DFT results

| compound | symmetry | case | functional | remark | E(ε) − E(0) [meV per atom] |
|---|---|---|---|---|---|
| LuH$_{3}$O$_{3}$ | P6$_{3}$, no. 173 | ε$_{biax}$ = +3% in the (11$\bar{2}$0) plane, all other strains zero | GGA-PBEsol | doubtful | 7.969 |